First-principles data

With r2SCAN+rVV10, we obtain for Sr3BaF4Cl4 [No. 107] (remark: doubtful: it includes the strain energy of another functional's geometry) a mixing energy relative to BaFCl and SrFCl in the P4/nmm structure of 11.98 meV per atom.